First-principles data

1. GdYIr3Ga (R3m): PBEsol DOS near EF (about ±0.2 eV) 0.567 states/eV per atom, electron spin polarization in an energy window around EF 0.40 %, Hill shear modulus 67.18 GPa, VRH-averaged elastic modulus E 179.0 GPa, C11 304.6 GPa, C12 108.2 GPa